First-principles data

With r²SCAN+rVV10 with HSE06 band edges, we obtain for the aluminum(100)/1L-antimonene contact (remark: this method failed a lab check: a barrier's change between two contacts, against spectra) a φBn of 0.804 eV and a φBp of 0.665 eV.
Calculations on the titanium aluminide (101)/sodium fluoride (001) (rock salt structure) interface with r²SCAN+rVV10 with HSE06 band edges yield a φBn of 2.47 eV.
Calculations on the vanadium diselenide/1L-SnS contact with r²SCAN+rVV10 with HSE06 band edges (remark: this method failed a lab check: a barrier's change between two contacts, against spectra) yield a φBn of 1.795 eV and a φBp of 0.342 eV.
Calculations on amorphous Al0.9Ge0.1O1.55 on SiGe3 with r²SCAN with hybrid band edges (remark: a learned potential made the glass; this method failed its lab check) yield a conduction band step from SiGe₃ to Al₀.₉Ge₀.₁O₁.₅₅ of 2.319 eV and a valence band step from Al₀.₉Ge₀.₁O₁.₅₅ to SiGe₃ of 3.873 eV.
With r²SCAN+rVV10 with HSE06 band edges, we obtain for the monoclinic cobalt monogermanide (100)/cubic indium phosphide (110) contact (remark: this method failed a lab check: a barrier's change between two metals on one substrate) a φBn of 0.28 eV and a φBp of 1.10 eV.
With r²SCAN+rVV10 with HSE06 band edges, we obtain for the lead(111)/BaO-terminated barium zirconate (001) (cubic perovskite structure) interface a φBn of 1.75 eV.
With r²SCAN+rVV10 with HSE06 band edges, we obtain for the tetragonal MnIr(112)/cubic indium antimonide (110) contact (remark: this method failed a lab check: a barrier's change between two metals on one substrate) a φBn of -0.23 eV and a φBp of 0.32 eV.
Calculations on the cubic platinum(100)/orthorhombic barium metaniobate (021) contact with r²SCAN+rVV10 with HSE06 band edges (remark: this method failed a lab check: a barrier's change between two metals on one substrate) yield a φBn of 0.86 eV and a φBp of 3.48 eV.